First-principles data

[HSE06] zinc-blende CSi, substitutional iron on the silicon site, lowest formation energy configuration for each q (remark: it may have changed its form; not checked against measurements): ΔE_form (-1% strain, uniaxial stress ∥ [110], q = 0, most stable orientation) = -31 meV